Simulation summary

1. oxygen–tellurium neutral-atom pair in isolation, ΔE = E_pair − ΣE_atom, lowest electronic state identified: scalar-relativistic LDA (remark: not checked against measurements) E_int at R = 1.1 Å 37.04 eV, E_int at R = 1.2 Å 18.97 eV, E_int at R = 1.3 Å 7.884 eV, E_int at R = 1.4 Å 1.273 eV, E_int at R = 1.5 Å -2.523 eV, E_int at R = 1.6 Å -4.567 eV
2. rhodium–iridium neutral-atom pair in isolation, ΔE = E_pair − ΣE_atom, lowest electronic state identified: scalar-relativistic PBE0 (remark: not checked against measurements) E_int at R = 0.9 Å 407.7 eV, E_int at R = 1 Å 243.9 eV
3. calcium–bismuth neutral-atom pair in isolation, ΔE = E_pair − ΣE_atom, lowest electronic state identified: scalar-relativistic Hartree-Fock (remark: not checked against measurements) E_int at R = 0.3 Å 9473.6 eV, E_int at R = 0.35 Å 6383.6 eV, E_int at R = 0.4 Å 4409.3 eV, E_int at R = 0.45 Å 3132.9 eV, E_int at R = 0.5 Å 2296.3 eV, E_int at R = 0.6 Å 1313.1 eV
4. an isolated pair of neutral Fe and Bi atoms, lowest electronic state found, relative to the separate atoms: scalar-relativistic PBE0 (remark: not checked against measurements; lacks spin-orbit coupling, which matters here) E_int at R = 1.6 Å 14.80 eV, E_int at R = 1.8 Å 5.246 eV, E_int at R = 2 Å 1.057 eV, E_int at R = 2.2 Å -0.658 eV, E_int at R = 2.4 Å -1.165 eV
5. chlorine–germanium neutral-atom pair in isolation, ΔE = E_pair − ΣE_atom, lowest electronic state identified: scalar-relativistic r²SCAN (remark: not checked against measurements) E_int at R = 0.2 Å 10198.4 eV, E_int at R = 0.25 Å 6289.5 eV, E_int at R = 0.3 Å 4057.8 eV, E_int at R = 0.35 Å 2750.0 eV, E_int at R = 0.4 Å 1950.5 eV, E_int at R = 0.45 Å 1435.1 eV
6. helium–technetium neutral-atom pair in isolation, ΔE = E_pair − ΣE_atom, lowest electronic state identified: scalar-relativistic MP2 (remark: not checked against measurements) E_int at R = 0.7 Å 69.96 eV, E_int at R = 0.8 Å 43.10 eV, E_int at R = 0.9 Å 27.06 eV, E_int at R = 1 Å 17.10 eV, E_int at R = 1.1 Å 10.87 eV, E_int at R = 1.2 Å 7.015 eV
7. sodium–platinum neutral-atom pair in isolation, ΔE = E_pair − ΣE_atom, lowest electronic state identified: scalar-relativistic CCSD(T) (remark: not checked against measurements) E_int at R = 0.5 Å 1274.3 eV, E_int at R = 0.6 Å 703.6 eV, E_int at R = 0.7 Å 413.1 eV
8. an isolated pair of neutral S and Zr atoms, lowest electronic state found, relative to the separate atoms: scalar-relativistic LDA (remark: not checked against measurements) E_int at R = 0.5 Å 1204.4 eV, E_int at R = 0.6 Å 684.7 eV, E_int at R = 0.7 Å 423.2 eV, E_int at R = 0.8 Å 272.9 eV, E_int at R = 0.9 Å 176.4 eV, E_int at R = 1 Å 112.8 eV
9. ruthenium–mercury neutral-atom pair in isolation, ΔE = E_pair − ΣE_atom, lowest electronic state identified: scalar-relativistic LDA (remark: not checked against measurements) E_int at R = 2.6 Å -0.833 eV
10. nickel–gold neutral-atom pair in isolation, ΔE = E_pair − ΣE_atom, lowest electronic state identified: scalar-relativistic r²SCAN (remark: not checked against measurements) E_int at R = 1.4 Å 24.89 eV, E_int at R = 1.5 Å 14.80 eV, E_int at R = 1.6 Å 8.240 eV, E_int at R = 1.8 Å 1.261 eV, E_int at R = 2 Å -1.449 eV, E_int at R = 2.2 Å -2.362 eV
11. neon–antimony neutral-atom pair in isolation, ΔE = E_pair − ΣE_atom, lowest electronic state identified: scalar-relativistic MP2 (remark: not checked against measurements) E_int at R = 3 Å 0.118 eV, E_int at R = 3.25 Å 0.047 eV
12. scandium–tellurium neutral-atom pair in isolation, ΔE = E_pair − ΣE_atom, lowest electronic state identified: scalar-relativistic Hartree-Fock (remark: not checked against measurements) E_int at R = 0.6 Å 1058.2 eV, E_int at R = 0.7 Å 626.7 eV, E_int at R = 0.8 Å 398.5 eV, E_int at R = 0.9 Å 265.9 eV, E_int at R = 1 Å 182.7 eV, E_int at R = 1.1 Å 125.8 eV
13. an isolated pair of neutral Pd and Xe atoms, lowest electronic state found, relative to the separate atoms: scalar-relativistic LDA (remark: not checked against measurements) E_int at R = 2.4 Å -1.069 eV
14. an isolated pair of neutral Cr and In atoms, lowest electronic state found, relative to the separate atoms: scalar-relativistic ωB97M-V (remark: not checked against measurements) E_int at R = 0.6 Å 1046.7 eV, E_int at R = 0.7 Å 592.2 eV, E_int at R = 0.8 Å 357.7 eV, E_int at R = 0.9 Å 228.1 eV, E_int at R = 1 Å 150.9 eV, E_int at R = 1.1 Å 101.7 eV
15. neon–indium neutral-atom pair in isolation, ΔE = E_pair − ΣE_atom, lowest electronic state identified: scalar-relativistic LDA (remark: not checked against measurements) E_int at R = 1.8 Å 2.371 eV, E_int at R = 2 Å 1.004 eV, E_int at R = 2.2 Å 0.399 eV, E_int at R = 2.4 Å 0.128 eV, E_int at R = 2.6 Å 0.011 eV, E_int at R = 2.8 Å -0.034 eV
16. an isolated pair of neutral N and Ir atoms, lowest electronic state found, relative to the separate atoms: scalar-relativistic ωB97M-V (remark: not checked against measurements; lacks spin-orbit coupling, which matters here) E_int at R = 1.4 Å -3.375 eV, E_int at R = 1.5 Å -4.800 eV
17. nickel–hafnium neutral-atom pair in isolation, ΔE = E_pair − ΣE_atom, lowest electronic state identified: scalar-relativistic r²SCAN (remark: not checked against measurements; lacks spin-orbit coupling, which matters here) E_int at R = 1 Å 128.7 eV, E_int at R = 1.1 Å 75.72 eV, E_int at R = 1.2 Å 44.01 eV, E_int at R = 1.3 Å 24.95 eV, E_int at R = 1.4 Å 13.56 eV, E_int at R = 1.5 Å 6.576 eV
18. carbon–chlorine neutral-atom pair in isolation, ΔE = E_pair − ΣE_atom, lowest electronic state identified: scalar-relativistic CCSD(T) (remark: not checked against measurements) E_int at R = 1.4 Å -2.821 eV
19. lanthanum–platinum neutral-atom pair in isolation, ΔE = E_pair − ΣE_atom, lowest electronic state identified: scalar-relativistic r²SCAN (remark: not checked against measurements) E_int at R = 0.4 Å 9163.9 eV, E_int at R = 0.45 Å 6399.3 eV, E_int at R = 0.5 Å 4618.5 eV, E_int at R = 0.6 Å 2548.2 eV, E_int at R = 0.7 Å 1458.0 eV, E_int at R = 0.8 Å 873.4 eV
20. an isolated pair of neutral Cu and Kr atoms, lowest electronic state found, relative to the separate atoms: scalar-relativistic r²SCAN (remark: not checked against measurements) E_int at R = 2 Å 1.003 eV, E_int at R = 2.2 Å 0.344 eV, E_int at R = 2.4 Å 0.104 eV, E_int at R = 2.6 Å 0.018 eV
21. rubidium–hafnium neutral-atom pair in isolation, ΔE = E_pair − ΣE_atom, lowest electronic state identified: scalar-relativistic Hartree-Fock (remark: not checked against measurements) E_int at R = 0.35 Å 9066.0 eV, E_int at R = 0.4 Å 6198.1 eV, E_int at R = 0.45 Å 4374.1 eV, E_int at R = 0.5 Å 3140.0 eV, E_int at R = 0.6 Å 1642.7 eV, E_int at R = 0.7 Å 924.7 eV
22. an isolated pair of neutral Cr atoms, lowest electronic state found, relative to the separate atoms: scalar-relativistic Hartree-Fock (remark: not checked against measurements) E_int at R = 1.1 Å 37.35 eV, E_int at R = 1.2 Å 24.76 eV, E_int at R = 1.3 Å 17.04 eV, E_int at R = 1.4 Å 12.14 eV, E_int at R = 1.5 Å 8.799 eV, E_int at R = 1.6 Å 6.442 eV
23. vanadium–iridium neutral-atom pair in isolation, ΔE = E_pair − ΣE_atom, lowest electronic state identified: scalar-relativistic MP2 (remark: not checked against measurements; lacks spin-orbit coupling, which matters here; less sure, as one determinant describes the pair poorly; far from CCSD(T), as second order isn't enough) E_int at R = 1.8 Å -6.051 eV
24. an isolated pair of neutral Mn and Se atoms, lowest electronic state found, relative to the separate atoms: scalar-relativistic LDA (remark: not checked against measurements) E_int at R = 2 Å -4.084 eV